First-principles data

wurtzite zinc(II) oxide, copper–nitrogen complex (Cu_Zn–N_O), -1 charge state, C_3v configuration | HSE06 at r2SCAN's lattice | bond length r(N–Cu) in the defect centre: 1.872 angstrom
InAl7N8 [Cm], Au on In's site, an ordered alloy | HSE | q_max (stable charge states): 1 e | minimum stable charge q_min: -2 e
elementary reaction SiH3CH3* → SiH2CH3* + H* on the Si-terminated (111) surface of C54-phase TiSi2 at a preadsorbed Cl coverage of 10.3 nm⁻², A = 1.36 nm² | harmonic transition-state theory on optB88-vdW//rev-vdW-DF2 (remark: the same calculation in rev-vdW-DF2 missed its lab check on clean surfaces' barriers; the surface itself rearranges; the layer rearranges into a lower form than its reference; the layer has a lower arrangement that the search missed; the barrier may be too high, as the path starts above the reactants' lowest state; counts from the reactant's rearranged layer; the top may be too high, as its layer is in a higher form than the reactant's; may include a further rebuilding of the surface) | log10 of the forward rate constant in s⁻¹ at 200 °C: -6.3 | log10 of the forward rate constant in s⁻¹ at 300 °C: -3.3 | log10 of the forward rate constant in s⁻¹ at 400 °C: -1.1
palladium [Fm-3m, No. 225], tensile axis ∥ [111], all other σij = 0 | r²SCAN (remark: a lower, probably false magnetic state was set aside; past the first instability in r2SCAN) | effective elastic modulus of the slowest sound wave at tensile strain ε = 10%: -5.1 GPa | effective elastic modulus of the slowest sound wave at tensile strain ε = 15%: -14.5 GPa | effective elastic modulus of the slowest sound wave at tensile strain ε = 22.5%: -22.2 GPa
porous OSG (SiCOH) with CH3/Si = 2/3 (Si27C18O45H54 cell), reaction Si-CH3 + H2S → Si-SH + CH4 of one molecule with one Si-CH3 bond, one representative site, d(Si–C) = 1.84 Å, attacked Si bound to 3 O + 1 C, leaving C to 3 H + 1 Si, ∠Si–C–X = 110°, 111°, 111° | r2SCAN+rVV10 (remark: this method missed its lab check on reaction energies; the glass is a bond-switching model) | ΔGr (byproduct removed to the gas phase, T = 25 °C, pi = 1 bar for every gas): -0.53 eV | ΔGr (byproduct removed to the gas phase, T = 400 °C, pi = 1 bar for every gas): -0.48 eV | ΔGr (byproduct removed to the gas phase, T = 900 °C, pi = 1 bar for every gas): -0.40 eV
an extra Br atom in amorphous W2N, in one cell, at the highest saddle of the easiest endless path, with nearby atoms W 2.37, W 2.38, W 2.43, N 2.46, N 2.50, W 2.92, W 3.00 Å away, without zero-point energy | r²SCAN (remark: not checked against measurements; a site's energy may be too low, if the glass itself settled; the glass itself settled at a saddle, which makes this unsure; a most stable site has a host atom moved to another place, and a lower one may have been missed; an unconverged hop may be higher; for H in metallic glasses such barriers are mostly above the measured ones; a learned potential made the glass) | activation energy for diffusion Qd: 4.64 eV
iridium [Fm-3m, No. 225], N adatom on the (111) surface, bulk-terminated stepped (332) surface, B-type close-packed step with a triangular microfacet, 12.5 Å terraces, N at the step, one per 8.1 Å of step length, coordinated to 1 Ir on the terrace, 1 at the step edge and 2 at the step foot | GGA-PBEsol | vertical position with respect to the bulk-terminated step edge (positive upward): -0.94 angstrom | in-plane offset Δx from the unrelaxed step edge in the step-down direction: 1.65 angstrom | minimum N-Ir distance: 1.99 angstrom
SiCl3CH3* dissociation into CH3* and SiCl3* on Co(0001) | optB88-vdW//rev-vdW-DF2 (remark: the same calculation in rev-vdW-DF2 missed its lab check; the path may rise further; only an estimate, as no saddle converged; further bonds break past the saddle) | barrier height from the adsorbed reactant to the transition state: 1.23 eV | TS energy vs. gas-phase reactant: 0.65 eV
β-Ga2O3 (C2/m) with Pb on 4.17% of the Ga sites (1.6×10²¹ cm⁻³), periodic array of neutral dopants, site beside 6 O, at the undoped r2SCAN lattice, site symmetry m, no spin-orbit coupling | r²SCAN (remark: not checked against measurements; another form is close in energy, and other methods may prefer it; its carriers are neither clearly free nor bound) | energy shift on doping of the lowest component of the split valence band maximum in the minority-spin channel: -0.045 eV | spectral weight of the lowest-lying minority-spin level derived from the valence-band edge: 11 % | energy of the second-lowest minority-spin VBM-derived level relative to the undoped VBM: 0.015 eV | spectral weight of the second-lowest-energy component of the split valence band maximum in the minority-spin channel: 76 %
single Sb atom adsorbed at the B step edge (triangular microfacet) of Cu(111) | transition-state theory on PBEsol with r2SCAN+rVV10's prefactor (remark: the same calculation in r2SCAN+rVV10 missed its lab check on barriers) | step-down hop rate per path at 25 °C: 1.4 s⁻¹ | step-down hop rate per path at 100 °C: 350 s⁻¹ | step-down hop rate per path at 250 °C: 190000 s⁻¹ | step-down hop rate per path at 400 °C: 6.3e+06 s⁻¹
N2H4* dissociation to 2 NH2* on the Mo(110) surface covered with 1.1 C6H6 per nm², A = 1.75 nm² | harmonic transition-state theory on RPBE//rev-vdW-DF2 | log10 of the forward rate constant in s⁻¹ at 200 °C: 10.3 | log10 of the forward rate constant in s⁻¹ at 300 °C: 10.9 | log10 of the forward rate constant in s⁻¹ at 400 °C: 11.3 | log10(k_rev/s⁻¹) at 300 °C, per site at unit coverages: -13.6
additional Ag atom in carbon-doped oxide (SiCOH) with one methyl per Si atom, total charge 0, sample mean over the set of cells | r2SCAN+rVV10 on r2SCAN geometries (remark: not checked against measurements; the glass is a bond-switching model) | migration barrier over 10 Å from the lowest-energy site: 0.39 eV
aluminum [Fm-3m, No. 225], randomly distributed Ge_Al substitutional defects, 25.0 defects per 100 lattice sites, static lattice, directionally averaged | PBEsol + Kubo-Greenwood | residual (zero-temperature) resistivity: 11.2 micro-ohm cm | ratio of residual resistivity ρ0 to defect content: 0.45 μΩ cm per % of sites
wurtzite gallium(III) nitride [P63mc, No. 186], cadmium–tin complex (Cd_Ga–Sn_Ga), charge-state-specific ground-state geometry | HSE (remark: a charge isn't stable at this strain; not checked against measurements) | change in defect formation energy at -2% biaxial strain in the (001) plane for charge state +1, with the Fermi level at the VBM: 774 meV
platinum dialuminide [Fm-3m, No. 225], CaF2-type, under uniaxial tensile stress along [110] | r²SCAN (remark: past the first instability in r2SCAN) | lowest normal-mode frequency of a small supercell at tensile strain ε = 17.5% (centre-of-mass translations omitted, negative for an unstable mode): -0.58 THz
alpha-cristobalite SiO2 (101) surface carrying 4.9 × 10¹⁴ single silanols/cm², band of the Si-O stretch of OH bonded to Si (mixed with the bend of OH bonded to Si; motion of the slab's own bonds; the lower in wavenumber of 2 such; one mode per cell) at the reacting site before the step O-MoOCl3* + H2S → O-MoOCl2(SH)* + HCl (earlier: MoOCl4 binds at O-H and loses Cl as HCl), simulation cell of 1.6 nm² | GGA-PBEsol | mean length of the bonds involved in the stretch: 1.643 angstrom
gas-phase dissociative ionization e⁻ + Cr(CO)5(CNMe) → Cr(CO)5⁺ + CNMe + 2 e⁻, CNMe: methyl isocyanide | r2SCAN-D4//ωB97X-D3(BJ) (remark: the double hybrid and the other functionals disagree; a ground state's spin is unsure) | thermochemical threshold Eth(0 K): 10.44 eV
HfO2 [Pca21], Mg on Hf's site next to a vacancy of O, charge +1, spin 1/2, on the O site with 3 Hf at a mean 2.10 Å, about C1 symmetry, nucleus: Hf with 7 O at 2.04 to 2.24 Å, 2.24 Å from the atom with the most spin | PBEsol on HSE06 geometries (remark: this charge is never the stable one; the electron may be partly the host's own) | site spin magnetisation (Voronoi-cell integration): -0.009 electrons
restructured clean β-Si3N4(0001) after a surface hydrogen uptake of 2.7 atoms nm⁻², reaction 1/2 H2(g) → H(surface), cell area 1.50 nm² | r2SCAN+rVV10 (remark: not checked against measurements; its edge-sharing tetrahedra may be unusually reactive) | avg. reaction energy, zero to current coverage: -1.43 eV
hydroxylated α-Al2O3(0001) surface with 15.3 bridging OH groups per nm², ordered monolayer of the aminosilane C15H36N2Si (O-H* + R-SiMe2(NMe2) → O-SiMe2R* + HNMe2, R = 11-aminoundecyl), Γ = 2.56 molecules nm⁻², 2/cell | rev-vdW-DF2 (remark: not checked against measurements) | reaction energy per molecule relative to the uncoated surface and gas-phase molecules (negative = favorable): -1.01 eV | energy change per unit area on reaction of the gas with the uncoated surface (negative if energy is released): -2.6 eV/nm²
Ru(cymene)(chd) + OH → Ru(cyclo[C(CH(CH2)(CH3))CHCHC(CH3)CHCH])(chd) + H2O in the gas phase, chd: 1,3-cyclohexadiene, cymene: p-cymene | transition-state theory with Eckart tunneling on ωB97M-V//ωB97X-D3(BJ) (remark: not checked against measurements) | common logarithm of the high-pressure limiting rate coefficient in cm³ molecule⁻¹ s⁻¹ at 100 °C: -13.2 | common logarithm of the high-pressure limiting rate coefficient in cm³ molecule⁻¹ s⁻¹ at 200 °C: -13.2 | common logarithm of the high-pressure limiting rate coefficient in cm³ molecule⁻¹ s⁻¹ at 300 °C: -13.1 | common logarithm of the high-pressure limiting rate coefficient in cm³ molecule⁻¹ s⁻¹ at 400 °C: -13.1
a-In-Zn-O (cation ratio In:Zn = 1:1), O atom (of a hydroxyl; neighbours Zn at 2.18 Å (which has 5 O), In at 2.24 Å (5 O), In at 2.25 Å (5 O); H at 0.986 Å; 0.99 Å from the defect) at interstitial H (charge +1; as a hydroxyl; nearest metals Zn at 2.3 Å, Zn at 2.3 Å, Zn at 2.6 Å, In at 2.6 Å and In at 2.8 Å) | HSE06 on r2SCAN geometries (remark: such values missed their lab check; a learned potential made the glass) | ¹⁷O NMR quadrupolar coupling parameter C_Q: -4.46 MHz | η (EFG): 0.69
MoCl5* + SiCl3* → MoCl4* + SiCl4* step on the (110) surface of Mo5Si3 with Si termination | optB88-vdW//rev-vdW-DF2 (remark: this method puts whole depositions too far uphill; a bond is so stretched that an adsorbate may be little more than its pieces) | ΔEr (each adsorbed species calculated separately): 0.39 eV
Cl_O defect in a-In-Ga-Zn-O with a cation ratio of In:Ga:Zn = 1:1:2, oxygen position formerly bound to two zinc atoms at 1.94 and 2.00 Å, indium at 2.12 Å and gallium at 2.14 Å | DD-PBE0 (remark: a learned potential made the glass; not checked against measurements; one site in one model; one of its charges may have a lower form; includes a lasting rearrangement of the glass) | charge-state transition level (-/+) under the CBM: -0.47 eV
ordered Ga0.25Al0.75P [P-43m, No. 215], tantalum interstitial (Ta_i), chemically ordered alloy, growth conditions giving the lowest formation energy, Δμ(Ta) = -1 eV with respect to elemental Ta | r2SCAN with HSE06 band edges (remark: a lower state may be missing; not checked against measurements) | charge-state +2 formation energy (EF at the VB maximum): 2.21 eV | charge-state +1 formation energy (EF at the VB maximum): 3.26 eV | charge-state 0 formation energy (EF at the VB maximum): 5.04 eV | charge-state -1 formation energy (EF at the VB maximum): 7.32 eV | formation energy ΔEf with the Fermi level at the center of the bandgap: 4.42 eV
TiSi [Pnma], Ru migration by the interstitial mechanism, axes b < c < a | optB86b-vdW on r2SCAN geometries (remark: not checked against measurements) | Em along [010]: 1.13 eV | activation energy for migration in three dimensions: 1.48 eV | formation energy of the highest transition state for Ru migration, referenced to bulk Ru: 4.54 eV
inward O diffusion step at the CoSi2(110) surface terminated by Co and Si, 1.2 O/nm², most stable site at depth ≤ 2.15 Å → most stable site at 2.15–4.3 Å depth | RPBE on rescaled rev-vdW-DF2 geometries (remark: not checked against measurements; not the effective barrier, as the route passes a lower minimum that would trap the atom) | saddle-point energy relative to the initial site, ZPE not included: 0.60 eV
O-vacancy defect in a-In-Ga-Zn-O of metal composition In:Ga:Zn = 2:3:1 (atomic), averaged over 11 sites, each O site surrounded by 1 In + 2 Ga, Fermi level at the conduction band minimum, referenced to ½O2 | HSE (remark: a learned potential made the glass; not checked against measurements) | E^f (q = +2): 3.38 eV
MgZn3Se4 [P-43m], Ta on Zn's site, an ordered alloy, with the pure elements as reservoirs | rev-vdW-DF2 with HSE06 band edges (remark: not checked against measurements) | formation energy ΔEf with the Fermi level at the center of the bandgap: 2.55 eV | thermodynamically stable charge state at EF = E_VBM + Eg/2: 2 e
V_C near the polar-face nitrided SiO2–4H-SiC interface, 3.8 Å into the 4H-SiC from interface 1, the Si face, (0001), of 4H-SiC against nitrided SiO2, at a site bonded to 4 Si | HSE (remark: one site in one model; this method missed its lab check) | 29Si isotropic hyperfine interaction at the main spin-bearing atom, charge state +1: -225.1 MHz
fluorinated monoclinic HfO2(-111), with 18.3 F per nm², reaction Hf* + 4 F* + 3 H2(g) → Hf vacancy + HfH3F(g) + 3 HF(g) at a top Hf atom (originally bonded to 6 F; already out on the surface, 6.3 Å from its lattice site), in a rebuilt form of the surface, 1.31 nm² cell | rev-vdW-DF2//r2SCAN+rVV10 (remark: r2SCAN+rVV10 missed its lab check on which materials etch; the surface has many rebuilt forms, and lower ones may exist; the surface is metastable, as it has a lower form) | overall energy of reaction per atom etched: 8.84 eV
Ta2C [P-3m1], dissolved Ga, rich limits set by the pure elements or spontaneous vacancies, ignoring other compounds | optB86b-vdW on r2SCAN geometries (remark: not checked against measurements) | equilibrium interstitial diffusion activation energy Q in the Ta-rich limit, measured from its lowest-energy site: 5.48 eV | equilibrium interstitial diffusion activation energy Q in the C-rich limit, measured from its lowest-energy site: 6.48 eV